Simulation summary

the reaction Si2H6* → 2 SiH3* on Mo(110) precovered with 2.3 (Cp) per nm² (1.75 nm² cell) was studied in optB88-vdW//rev-vdW-DF2 (remark: the same calculation in rev-vdW-DF2 missed its lab check on clean surfaces' barriers; an adsorbed state may be short-lived; it may split as it lands; the path may rise further; only an estimate, as no saddle converged), where its intrinsic activation energy of the surface step, from the adsorbed reactant equals 0.03 eV.
Within binary-encounter-Bethe (BEB) theory on G0W0 levels//ωB97X-D3(BJ), gaseous ZnEt (name: ethylzinc) (remark: not checked against measurements) is found to have a total electron impact ionisation cross-section at 50 eV of 9.32 Å², a total electron impact ionisation cross-section at 70 eV of 9.77 Å², a total electron impact ionisation cross-section at 100 eV of 9.54 Å², a total electron impact ionisation cross-section at 200 eV of 7.84 Å², a total electron impact ionisation cross-section at 500 eV of 4.93 Å² and a total electron impact ionisation cross-section at 1000 eV of 3.13 Å².
Within PBEsol ΔSCF on HSE06 geometries, an N atom (bonded to 1 H at 1.03 Å and 3 Si at 1.79 to 1.90 Å; bonded to the added H; 0.5 Å into the amorphous Si4O5N2 from the interface) at a regular Si-Si bond with added 2 H (charge +2; 0.6 Å into the Si from the interface) in a stack of Si(001)–Si4O5N2 interface (remark: atoms' shifts narrowly missed their lab check; one small model of the interface) is found to have a XPS binding-energy shift of N 1s from the same atom's defect-free value of 2.64 eV, a contribution of initial-state effects to the nitrogen 1s XPS shift compared with the same atom without the defect of 2.52 eV and a N 1s ΔBE, final-state part (with defect minus without, same atom) of 0.12 eV.
Within rev-vdW-DF2, the band of the Si-O stretch of OH bonded to Si (2 modes per cell) at the reacting site before the step O-H* + (O)2Hf(NEtMe)2* → (O)3Hf(NEtMe)* + HNEtMe (earlier: Hf(NEtMe)4 binds at O-H and loses NEtMe as HNEtMe, then the grafted group loses NEtMe as HNEtMe to another O-H) on amorphous SiO2 slab bearing 4.1 OH per square nanometer of surface (1.5 nm² per periodic cell) (remark: not checked against measurements; one small patch, and a learned potential made the glass) is found to have an integrated IR absorption intensity per cell, polarised along the surface normal of 58 km/mol.
Within DD-RSH-CAM, substitutional germanium on the selenium site in rhombohedral bismuth triselenide (6c site, 3-fold coordinated by bismuth, average site–Bi distance 2.85 Å) (remark: spin-orbit coupling matters here, and is left out; a less sure level; may be too deep; this method missed its lab check) is found to have a (4+/3+) level relative to the valence band maximum of 0.48 eV and a (4+/3+) level's depth below the conduction band minimum of 0.27 eV.
Within RPBE on r2SCAN geometries, copper diffusing by the vacancy mechanism in OsAl (space group Pm-3m) (occupying the Al lattice site, associated with a missing Al atom) (remark: not checked against measurements; in the lowest pair an atom of Os has filled the Al vacancy and left its own site empty) is found to have a solute–vacancy binding energy (positive = attractive) of 0.22 eV.
the second transition state in the aqueous cleavage of the Si-O bond of Si(OH)3-OAl(OH)2(H2O) (a cluster model of a silicate of Al) by HF with H3O⁺ (3 further explicit waters, etchant at 1 mol/L, its parts already together, associative path; at this point: 2 H transfers) was studied in ωB97M-V/SMD//B3LYP-D4, where its Si–O(leaving group) Wiberg bond index equals 0.58, its partial charge on the central Si from IAO population analysis equals 1.91 e and its IAO charge q(O) of the leaving atom equals -1.00 e.
An ordered monolayer of the phosphonic acid C6H7O3P (R-PO(OH)2 → RPO3H* + H*, R = phenyl, H* on a surface anion) on bare La2O3(0001) in its hexagonal polymorph (grafting density 2.99 molecules/nm², 2 per simulation cell) was studied in optB88-vdW on rev-vdW-DF2 geometries (remark: not checked against measurements; protons moved, so the layer isn't quite the equation's product; includes a rearrangement of the surface), where its grafting energy per molecule from the vapour onto the ungrafted surface (favourable when negative) equals -4.09 eV.
Within rev-vdW-DF2//r2SCAN+rVV10, EtOH adsorbed on AlN(10-10), with one F on each top Al and one H on each top N (associative (non-dissociative) adsorption at 1.08 nm⁻²) (remark: not checked against measurements) is found to have a ΔE_ads (negative means binding) of -0.76 eV.
A Ga atom (in C2H6Ga; bonded to 2 C, and to C of the surface) of reacted GaMe3 (split into C2H6Ga (on C) and CH3 (on Si)) on bare 4H-SiC(11-20) (coverage 0.93 per nm²) was studied in PBEsol ΔSCF on r2SCAN+rVV10 geometries (remark: its lab check passed, but had no case like this; its calibration, in a metal, may not carry over; other products may be lower), where its Ga 2p3/2 binding energy (referenced to the vacuum level of the adsorbate-free surface, calibrated to one measured line) equals 1122.49 eV.
Within HISS, substitutional beryllium on the zirconium site in monoclinic zirconium oxide (space group P2_1/c) (M_tot = 0 μ_B at q = 0, M_tot = 1 μ_B at q = -1, metastable state at q = -1) (remark: it has rearranged away from the named sites; the same atoms are lower as another defect; one charge is never the lowest (negative U)) is found to have a mass-weighted displacement ΔQ between charge states 0 and -1 of 6.25 amu^½ Å and a largest atomic displacement between the 0 and -1 charge states of 0.89 Å.
Within harmonic transition-state theory on r2SCAN+rVV10//rev-vdW-DF2, SiClI2* dissociation into SiI2* + Cl* on ScSi(010) (Sc/Si termination, c < a < b setting) (remark: the same calculation in rev-vdW-DF2 missed its lab check on barriers; a reactant or product has no intact minimum; further bonds break past the saddle) is found to have a log10 of the forward rate constant in s⁻¹ at 200 °C of 6.9, a log10 of the forward rate constant in s⁻¹ at 300 °C of 7.9 and a log10 of the forward rate constant in s⁻¹ at 400 °C of 8.6.
an O vacancy near the o-Hf0.5Zr0.5O2(100)/a-Al2O3 interface (2.1 Å into the orthorhombic Hf0.5Zr0.5O2 from interface 1, total charge 0, reaction: among the atoms of the O vacancy + H2, a step that breaks Zr-H, Hf-H and Al-O and forms Zr-H, Hf-O and O-H) was studied in r²SCAN (remark: one path at one site in one model; a more direct path may be much lower; only H's modes are counted; not checked against measurements), where its vibrational zero-point term in the forward activation barrier for ¹H equals -0.042 eV, its ZPE correction to the forward barrier (D) equals -0.030 eV, its change in reverse barrier height due to zero-point energy, H case equals -0.121 eV, its zero-point contribution to the barrier of the back reaction with deuterium equals -0.085 eV, its ZPE correction to the reaction energy (H) equals 0.078 eV and its ΔE_ZPE (reaction, D) equals 0.055 eV.
An In atom (bonded to 4 O at 2.06 to 2.09 Å) in amorphous In-Ga-Zn oxide (In:Ga:Zn = 4:1:1) (defect-free, quenched sample 7) was studied in r²SCAN (remark: such values missed their lab check, which had only other elements; a learned potential made the glass), where its ¹¹⁵In quadrupole coupling C_Q (eQV_zz/h) equals -164 MHz and its EFG asymmetry parameter η equals 0.87.
Within HSE, substitutional silicon on the boron site paired with the nitrogen vacancy in h-boron nitride (at the measured lattice, charge -1, spin 1/2, about C2 symmetry, nucleus: B with 3 N at 1.40 to 1.44 Å, 4.13 Å from the atom with the most spin, mean of 2 alike) (remark: in a test radical the isotropic part was over 25% off the all-electron value) is found to have a principal ¹¹B hyperfine coupling constant of smallest magnitude of 1.91 MHz, an intermediate-magnitude principal value of the ¹¹B hyperfine tensor of 2.38 MHz, a largest-magnitude principal value of the ¹¹B hyperfine tensor of 4.72 MHz and a core-polarization contribution to the ¹¹B isotropic hyperfine coupling constant of -0.63 MHz.
The reaction Hf-O + HBr → Hf-Br + H-O of one molecule with one Hf-O bond in non-crystalline HfSiO4 (product of attack at the Hf of one HfO6 unit, on a typical 2.17 Å bond whose leaving O was shared by 3 Hf at 104° and 121° to it) was studied in r2SCAN+rVV10 (remark: a learned potential made the glass; other bonds change too; the molecule falls apart with no barrier), where its net atomic charge on the attacked Hf (Bader) equals 2.64 e, its net atomic charge of the leaving O from Bader analysis equals -1.35 e, its Bader charge on the Br atom of the molecule equals -0.62 e and its net Bader charge on the transferring H equals 0.59 e.
A C atom (in C9H17N2Zr; bonded to H, 2 C and Zr; one of 5 alike) of the adsorbed product of the step O-H* + ZrCp(NMe2)3 → O-Zr(C5H5)(NMe2)2* + HNMe2 on OH/H-terminated Ge(100)-(2×1) (one of each per dimer, all OH on the same side of the dimer row) (adsorption density 0.78 nm⁻²) was studied in PBEsol ΔSCF on r2SCAN+rVV10 geometries (remark: not checked against measurements; the product may have lower forms), where its C 1s BE shift referenced to C bonded to H, 2 C and Zr in gas-phase ZrCp(NMe2)3 equals -0.50 eV.
monoclinic (P21/c) ZrO2 with Ba on 6.25% of the cation sites and Ta on 12.5% of the cation sites (stress-free, one quasi-random Zr26Ta4Ba2O64 cell) was studied in GGA-PBEsol, where its tr(ε^S)/3 (static, relative) equals 24.0, its smallest principal component of the clamped static dielectric tensor equals 18.7, its second-largest principal static permittivity at constant strain equals 25.6 and its maximum principal static dielectric constant, strain-clamped equals 27.8.
Within HSE06-D3//r2SCAN+rVV10, CoCp(CO)2 adsorbed on hydroxylated monoclinic HfO2(001), with 7.6 bridging OH per nm² (associative (non-dissociative) adsorption at 0.95 nm⁻²) (remark: not checked against measurements) is found to have a ΔE_ads (negative means binding) of -0.87 eV.
Within B2GP-PLYP-D3(BJ)//ωB97X-D3(BJ), the gas-phase dissociative ionization e⁻ + LaCp2(SiH3) → LaCp(SiH3)⁺ (rearranged) + Cp + 2 e⁻ (remark: not checked against measurements) is found to have a thermochemical threshold at 0 K of 9.50 eV.
the gas-phase ligand exchange Pt(acac)2 + AlI3 → Pt(acac)I + Al(acac)I2 (acac: acetylacetonate) was studied in r2SCAN-D4//ωB97X-D3(BJ) (remark: not checked against measurements; a far lower saddle may exist), where its 298 K activation enthalpy for the singlet channel measured from the separated-reactant asymptote equals 7.1 kJ mol⁻¹.
Si on Te's site in ZnTe (space group F-43m) (charge -2, no free-carrier scattering, 1e20 defects/cm³) was studied in HSE06 (partly with r2SCAN force constants) + T-matrix and Boltzmann transport (remark: the same calculation in r2SCAN missed its lab check on dopants that give free carriers; the defect's scattering is probably a little low; the change in the bonds probably reaches beyond the atoms calculated), where its mode-averaged phonon-defect scattering rate at ν = 0.5 THz equals 0.074 ns⁻¹, its mode-averaged phonon-defect scattering rate at ν = 1 THz equals 1.4 ns⁻¹, its mode-averaged phonon-defect scattering rate at ν = 1.5 THz equals 43 ns⁻¹ and its mode-averaged phonon-defect scattering rate at ν = 2 THz equals 49 ns⁻¹.
gaseous Ni(CO)3 (name: tricarbonylnickel) was studied in G0W0@ωB97X-D3(BJ)//ωB97X-D3(BJ) (remark: not checked against measurements), where its ionization energy of occupied level 7, counted from the highest, degenerate levels grouped equals 19.2 eV, its ionization energy of occupied level 8, counted from the highest, degenerate levels grouped equals 19.4 eV and its ionization energy of occupied level 9, counted from the highest, degenerate levels grouped equals 35.2 eV.
polar o-HfO2 with 6.25% of the cations replaced by Lu and 1.56% of the O sites left vacant as compensation ((001) film with εxx = εyy = 0% in the film plane, one Hf30Lu2O63 SQS supercell, homogeneous reversal via space group Pbcm, O atoms traversing the cation planes) was studied in HSE06 on r2SCAN+rVV10 geometries (remark: not checked against measurements), where its energy barrier for polarization reversal equals 199.1 meV per formula unit.